Computed values

Crystal	Space group	Case	Functional	Remark	Result	expt.
FrRb<sub>4</sub>H<sub>5</sub>	#71	hydrogen-site oxygen (O<sub>H</sub>) (site 1 of 3), 1 in 15	r2SCAN	-	substitution energy -1.33 eV	-
LaCu2GaGe	P4/nmm	-	r2SCAN	-	density of electronic states g(E) within roughly 0.4 eV on either side of the Fermi level 0.404 states/eV per atom	-
YNbN<sub>2</sub>(100) surface	#62	14.0 Å film	PBEsol	-	calculated band gap E<sub>g</sub> 0.00 eV	-
VMo<sub>4</sub>(010) surface	#12	6.6 Å film	r2SCAN+SOC	-	work function φ 4.75 eV	-
Sr<sub>2</sub>Ca<sub>4</sub>La(11-20) surface	#156	9.7 Å film	PBEsol	-	density of electronic states g(E) within roughly 0.2 eV on either side of the Fermi level 1.532 states/eV per atom	-
eta-AuSn<sub>4</sub>(010) surface	#68	17.6 Å film	PBEsol	doubtful	density of electronic states g(E) within roughly 0.2 eV on either side of the Fermi level 0.502 states/eV per atom	-
MgZn<sub>2</sub>	#15	-	r2SCAN	-	calculated band gap E<sub>g</sub> 0.00 eV	MgZn2 (P63/mmc): band gap = 0 eV (metallic, no gap)
NbNiAs	-	(100) film, about 9 Å thick	MS1	-	work function φ 4.83 eV	-